compound, symmetry, system, functional, remark, result
Mg2Co3Ni3C2, P-4m2, -, PBEsol, -, cell parameter a 3.741 Å; cell length c 7.512 Å
InGaSe2, "R3m, No. 160", -, PBE+D3(BJ), -, volume per atom 27 Å³ per atom
ZnSb2(001) surface, "Pa-3, No. 205", film thickness 6.6 Å, LDA, -, electron work function 4.9 eV
rhombohedral GeSe, -, "isolated sheet, 2 layers thick", rev-vdW-DF2, -, cleavage energy 0.7 J/m²
TaW3Mo(010) surface, "Fmm2, No. 42", film thickness 9.0 Å, r2SCAN, -, electron work function 4.8 eV
FeGa(110) surface, "Pm-3m, No. 221", film thickness 6.1 Å, LDA, -, magnetic moment per atom 0.9 Bohr magnetons per atom
Si2CGe, "P3m1, No. 156", "neutral V_Ge center (site 2 of 2), 32-atom simulation cell", PBEsol, -, mean outward relaxation of the nearest neighbours around the defect -0.554 Å; maximum host-atom displacement Δr_max 1.771 Å
Ta3SeS3, "Cm, No. 8", -, PBE, -, mean nearest-neighbour (NN) distance of sulfur for a coordination number of 4 2.514 Å; mean nearest-neighbour (NN) distance of selenium for a coordination number of 4 2.690 Å
InGaPAs, "P3m1, No. 156", -, HSE03, -, theoretical maximum bandgap in the neighbourhood of the Fermi energy 0.754 eV; theoretical HOMO-LUMO energy gap ΔE_HL 0.754 eV
CoAgAl2, "P4/mmm, No. 123", -, PET-OMat-S (machine-learned potential), -, lowest zone-center optical phonon frequency (negative if imaginary) 81.33 1/cm
ScAlO3, "R32, No. 155", "neutral Sc_Al center, 40-atom simulation cell", LDA, -, theoretical maximum bandgap in the neighbourhood of the Fermi energy 4.224 eV; theoretical HOMO-LUMO energy gap ΔE_HL 4.224 eV
MgP2Mo2O10, P1, "neutral P vacancy (site 1 of 2), 30-atom cell", PBE, -, net spin magnetization integrated over the cell 3 μ_B
orthorhombic MnP, Pnma, "(001) surface, 5.8 Å film", r2SCAN, -, magnetic moment per atom 1.4 Bohr magnetons per atom
Ge7Si5, "Cm, No. 8", "In_Ge center (site 4 of 7), 1 of 21 replaced", r2SCAN, -, cell parameter a 14.69 Å; lattice parameter b 3.931 Å; cell length c 9.433 Å; average distance from the impurity site to the 4 nearest atoms 2.536 Å; volume change per atom 1.400 %
RbScO2(11-20) surface, "R-3m, No. 166", film thickness 9.6 Å, PBE, -, VBM depth below vacuum 3.4 eV
PtNi5(110) surface, "Pmmm, No. 47", film thickness 8.4 Å, PBE, -, electron work function 5.2 eV
TaNbTc2, -, "(110) slab, around 9 angstroms thick, outermost tantalum swapped out for hafnium", PBE, doubtful, average DOS within approximately ±0.2 eV of the Fermi level 0.892 states/eV per atom
ThSbTe(100) surface, "P4/nmm, No. 129", film thickness 4.4 Å, PBEsol, -, electron work function 4.4 eV
BaSrF4, "R-3m, No. 166", -, LDA, doubtful: it includes the strain energy of another functional's geometry, enthalpy of formation -4.1 eV per atom
greenockite (CdS), -, "neutral V_Cd center, Cd-rich limit, 36-atom supercell", PBEsol, -, defect formation energy 4.1 eV
CdSe, Fm-3m, "(110) surface, 6.0 Å film", LDA, -, surface formation energy 0.8 J/m²
SnGeSe2, "P2_1/m, No. 11", "isolated sheet, 1L", vdW-DF-cx, doubtful: it includes the strain energy of another functional's geometry, enthalpy of formation -0.2 eV per atom
Cd2SSe, "P3m1, No. 156", -, PBE, -, Hill shear modulus 15.81 GPa; E_VRH 42.79 GPa; elastic constant C11 70.79 GPa; elastic constant C12 40.12 GPa; elastic constant C13 33.65 GPa; elastic constant C33 79.79 GPa
MoN, P63/mmc, "Sn substituting for Mo (site 2 of 2), 1 in 16", PBE, -, substitution energy 3.8 eV